Formula; Space group; System; Method; Result
KLaFe₂O₆; P4/mmm, no. 123; Co_Fe defect, 1 of 8 replaced; r²SCAN; substitutional energy 1.35 eV
CsRbMgMnF₆; Pmmm, no. 47; -; GGA-PBEsol; calculated band gap E_g 2.06 eV